First-principles data

pyrochlore bismuth stannate (Fd-3m) by an optimally tuned hybrid (PBE-based, with a spin-orbit correction) → calculated excess of the least direct gap over the band gap, by the optimally tuned hybrid 0.31 eV
ZnBeO2 (I-42d) by an optimally tuned hybrid (PBE-based, with a spin-orbit correction) → calculated excess of the least direct gap over the band gap, by the optimally tuned hybrid 0.00 eV
TaBO4 (I41/amd) by an optimally tuned hybrid (PBE-based, with a spin-orbit correction) → calculated excess of the least direct gap over the band gap, by the optimally tuned hybrid 0.05 eV
LuAuO₂ (R-3m) by an optimally tuned hybrid (PBE-based, with a spin-orbit correction) → calculated excess of the least direct gap over the band gap, by the optimally tuned hybrid 0.00 eV
GaAl3N4 (Pmn21) by an optimally tuned hybrid (PBE-based, with a spin-orbit correction) → calculated excess of the least direct gap over the band gap, by the optimally tuned hybrid 0.00 eV
CuGe₁₂Si₁₆P₃ (P1) by an optimally tuned hybrid (PBE-based, with a spin-orbit correction) → calculated excess of the least direct gap over the band gap, by the optimally tuned hybrid 0.19 eV
CuScSnS₃ (Cmc2₁) by an optimally tuned hybrid (PBE-based, with a spin-orbit correction) → calculated excess of the least direct gap over the band gap, by the optimally tuned hybrid 0.17 eV
Sr(SH)Br (P63mc) by an optimally tuned hybrid (PBE-based, with a spin-orbit correction) → calculated excess of the least direct gap over the band gap, by the optimally tuned hybrid 0.11 eV
Ag₂MgGeS₄ (I-4) by an optimally tuned hybrid (PBE-based, with a spin-orbit correction) → calculated excess of the least direct gap over the band gap, by the optimally tuned hybrid 0.00 eV
forsterite (Mg2SiO4) (Pnma) by an optimally tuned hybrid (PBE-based) → calculated excess of the least direct gap over the band gap, by the optimally tuned hybrid 0.00 eV, tuned share of exact exchange at short range 36.8 %, spread of the Wannier function that it's tuned on 0.83 Å²
Cd₂Sn₂AsP₃ (C2) by an optimally tuned hybrid (PBE-based, with a spin-orbit correction) → calculated excess of the least direct gap over the band gap, by the optimally tuned hybrid 0.00 eV
tetragonal calcium tungstate by an optimally tuned hybrid (PBE-based, with a spin-orbit correction) → calculated excess of the least direct gap over the band gap, by the optimally tuned hybrid 0.00 eV